Calculations on NaLiCa2Br6 [R3, No. 146] with HSE yield a D_calc of 3.268 g/cc, an average nearest-neighbor distance ⟨d_NN⟩ of 2.833 Å, a length of lattice vector a of 7.243 Å, a unit cell dimension c of 19.78 Å and an average distance from the Br site to its 4 nearest neighbors of 2.906 Å.
With GGA-PBEsol, we obtain for Ba2IrZnSe6 [Fm-3m, No. 225] a volume per atom of 24.9 Å^3/atom.
With r²SCAN, we obtain for Ca2BiTaO6 [Fm-3m] a calculated E_g^dir of 2.301 eV.
With MACE-MPA-0 (machine-learned potential), we obtain for Cr2FeGaN [P4/mmm, No. 123] a second-order elastic constant C44 of 80.69 GPa, a ν_VRH of 0.289, a speed of sound (longitudinal, polycrystalline) of 5.975 km s⁻¹, a transverse sound velocity v_t of the polycrystalline aggregate of 3.253 km s⁻¹ and an elastic-constant Debye temperature T_D of 486.1 K.
With LDA, we obtain for Pb2ZrTiO6 [Pmm2, No. 25] (+1.5% equibiaxial strain in (001)) (remark: doubtful) a reciprocal of the direction-averaged inverse hole effective mass of 0.537 m₀.
With LDA, we obtain for LiCdAlTe3 [Cm, No. 8] (remark: doubtful) a reciprocal of the direction-averaged inverse hole effective mass of 0.369 m₀.
Calculations on LiSr2AuO4 [P4/mmm] (+2% biaxial strain in the (001) plane) with HSE yield a calculated energy gap of 2.95 eV.
Calculations on Ba2SrFeO6 [Fm-3m, No. 225] with MS-PBEl yield a density of states within about 0.2 eV of the Fermi energy of 0.459 states/eV per atom, a spin polarization P close to the Fermi level of -99.98 % and a maximum atom-resolved spin moment of 2.373 Bohr magnetons.